Simulation summary

[HSEsol] (110)-oriented tetragonal CrGeO4 surface (space group No. 109), slab thickness = 4.4 Å (remark: doubtful: this k-mesh is coarse for a metal): IP = 8.4 eV
[HISS] CaZrSi2O7 (space group C2): theoretical max. energy gap near E_F = 7.597 eV, theoretical electronic gap between occupied and empty levels = 7.597 eV
[DFT-r2SCAN] tetragonal B2CCaPt2 (space group No. 139), neutral Pt_B, periodic cell with 30 atoms: mean density of states in a window of roughly ±0.4 eV centred on E_F = 0.241 states/eV per atom
[DFT-r2SCAN] orthorhombic MnMoNb2V4 (space group No. 65): V–neighbour distance averaged over the 14 closest atoms = 2.830 Å
[vdW-DF2] rhombohedral AlCrIn2O6 (space group No. 146): highest spin magnetic moment among all atomic sites = 2.749 Bohr magnetons
[DFT (LDA)] monoclinic SSeZr (space group No. 8): theoretical energy gap = 0.5 eV; vs experiment: SSeZr (P-3m1): band gap 1.46 eV (single crystal, n-type, approximate)
[DFT-r2SCAN] KPdH (space group Cmcm), neutral K vacancy, 36-atom cell: maximum host-atom displacement Δr_max = 0.273 Å
[DFT-PBEsol] monoclinic Gd3O12Sc4Y (space group No. 6): ρ = 6.327 g/cm³, average nearest-neighbor distance ⟨d_NN⟩ = 2.113 Å, lattice parameter a = 5.432 Å, unit cell dimension b = 7.892 Å, lattice parameter c = 5.708 Å, ∠(a, c) of the conventional cell = 90.01 deg
[DFT-HSE06] RaAs2O6 (space group P-31m), neutral O vacancy, 27-atom cell: theoretical max. energy gap near E_F = 2.654 eV, theoretical electronic gap between occupied and empty levels = 2.654 eV
[MACE-MPA-0 (machine-learned potential)] monoclinic HfO6V2 (space group No. 12): volume per atom = 14 Å³/atom
[DFT-r2SCAN] trigonal Al3Co2PdZr3 (space group No. 157): lattice parameter a = 6.980 Å, lattice parameter c = 3.475 Å
[rVV10] monoclinic Te2V, isolated sheet, number of layers: 1: energy of cleavage = 0.5 J m-2